Computed values

crystal & symmetry & system & functional & highest power factor over relaxation time (900 K) [×10¹⁰ W/(m K² s)] \\
\hline
titanium pyroarsenate & #15 & hole transport & HSE06+SOC & 16 \\